First-principles data

We ran DFT-LDA on hcp Gd and found that its electronic DOS in a window of about ±0.2 eV centered on the Fermi energy is 2.561 states/eV per atom, its average band velocity magnitude at EF is 1.902 10⁵ m/s, its spin polarization around the Fermi energy is -29.81 % and its maximum local spin moment is 7.070 Bohr magnetons. In the lab, it shows an ordered moment of 6.44 μB (single crystal, for Gd, local 4f moment by spin density integration, below saturation at unstated measurement temperature, excludes conduction electron polarization, polarized neutron diffraction).

We ran DFT (PBEsol) on Ti3Mo5 (#123) ((110)-plane biaxial strain: -2.4%) and found that its electronic DOS in a window of about ±0.2 eV centered on the Fermi energy is 1.004 states/eV per atom, its strain energy Es is 15.35 meV/atom and its mean in-plane normal stress in the tension-positive convention is -6.797 GPa.